Compound; Functional; d_Si–Cl of the adsorbed species [Å]
SiCl₂OCH₃ adsorbed on Si-terminated ZrSi₂(021) (axes c < a < b); rev-vdW-DF2; 2.07